Simulation summary

| Compound | Case | Method | Remark | Result |
|---|---|---|---|---|
| clean (110) facet of W | reaction [C4H9S]* + Ta(NtBu)(NMe2)3 → NMe2* + [C4H9S]Ta(NtBu)(NMe2)2 (Ta(NtBu)(NMe2)3 = (tert-butylimido)tris(dimethylamido)tantalum) at a full inhibitor layer of butanethiol (bound by BuSH → C4H9S* + ½ H2; 6.1 per nm²), less one molecule per cell,, 1.48 nm² cell, gas at 10 Pa | transition-state theory on optB88-vdW//r²SCAN+rVV10 | not checked against measurements; from a constrained structure, not a true saddle; the reference layer relaxed to a lower form; with estimated vibrations | log10 of the first-order rate constant for reaction of the adsorbed species, in s⁻¹, at 250 °C -50.1 |
| amorphous SiO2 with 4.1 OH per nm² | reaction O-[C5H10F3Si]* + MoCl5 → O-MoCl4* + [C5H10F3Si]Cl at a full inhibitor layer of (dimethylamino)dimethyl(3,3,3-trifluoropropyl)silane (bound by SiMe2(C2H4CF3)(NMe2) + H* → SiC5H10F3* + C2H7N; 2.1 per nm²), 1.45 nm² cell, gas at 10 Pa | transition-state theory on HSE06-D3(BJ)//r²SCAN+rVV10 | not checked against measurements; one patch of a glass that a learned potential made; the slab has a lower form; with estimated vibrations | log10 of the first-order rate constant for reaction of the adsorbed species, in s⁻¹, at 400 °C -4.9 |
| a-HfO2 with a surface OH coverage of 6.7 per nm² | reaction O-H* + Hf(NMe2)4 → O-Hf(NMe2)3* + HNMe2 (Hf(NMe2)4 = tetrakis(dimethylamido)hafnium) at a full inhibitor layer of benzotriazole (bound by benzotriazole + OH* → C6H4N3* + H2O; 4.2 per nm²), 1.19 nm² cell, gas at 10 Pa | transition-state theory on HSE06-D3(BJ)//r²SCAN+rVV10 | not checked against measurements; a higher saddle may lie on the way; a surface atom is drawn up, over an unknown barrier; an unconfirmed saddle; one patch of a glass that a learned potential made; with estimated vibrations | log10 of the first-order rate constant for reaction of the adsorbed species, in s⁻¹, at 250 °C -23.9 |
| bare Cu(111) | reaction Hf(OiPr)4 → C12H27HfO4* + H* (by C-H scission; Hf(OiPr)4 = tetraisopropoxohafnium) at a full inhibitor layer of aniline (bound by aniline → C6H6N* + ½ H2; 5.4 per nm²), 1.48 nm² cell, gas at 10 Pa | transition-state theory on rev-vdW-DF2//r²SCAN+rVV10 | not checked against measurements; a higher saddle may lie on the way; a surface atom is drawn up, over an unknown barrier; an unconfirmed saddle; the inhibitors move aside, over an unknown barrier; with estimated vibrations | log10 of the first-order rate constant for reaction of the adsorbed species, in s⁻¹, at 250 °C -10.0; log10 of the reverse rate constant in s⁻¹ at 250 °C 9.2; base-10 logarithm of the reactive sticking coefficient, 250 °C -23.9 |
| Ru(0001) precovered with one monolayer of H in threefold fcc hollows | reaction MoOCl4 → MoCl4* + O*, 1.01 nm² cell, gas at 10 Pa | transition-state theory on rev-vdW-DF2//r²SCAN+rVV10 | this method missed its lab check on sticking probabilities; another reaction may be faster; crowded by its periodic images; the adsorbed molecule is an ion; with estimated vibrations | log10 of the first-order rate constant for reaction of the adsorbed species, in s⁻¹, at 250 °C -4.0 |
| hydroxylated hexagonal La2O3(0001) slab with a surface OH concentration of 10.0 nm⁻² | reaction HfCl4 → HfCl3* + Cl* at a full inhibitor layer of aniline (bound by aniline + OH* → C6H6N* + H2O; 3.3 per nm²), 1.20 nm² cell, gas at 10 Pa | transition-state theory on optB88-vdW//r²SCAN+rVV10 | not checked against measurements; from a constrained structure, not a true saddle; other bonds change too; the slab has a lower form; the surface has many forms, and lower ones may exist; the top may be a constrained point on the way into the layer; with estimated vibrations | log10 of the first-order rate constant for reaction of the adsorbed species, in s⁻¹, at 250 °C 6.0 |
| bare TiN(100) | reaction [C2H5S2]* + MoCl5 → Cl* + [C2H5S2]MoCl4* at a full inhibitor layer of 1,2-ethanedithiol (bound by ethanedithiol → C2H5S2* + ½ H2; 3.4 per nm²), 1.78 nm² cell, gas at 10 Pa | transition-state theory on optB88-vdW//r²SCAN+rVV10 | not checked against measurements; its electronic state is in doubt; the adsorbed precursor is ionized, so this holds only at about one per cell; the reference layer relaxed to a lower form; with estimated vibrations | log10 of the first-order rate constant for reaction of the adsorbed species, in s⁻¹, at 400 °C 5.1 |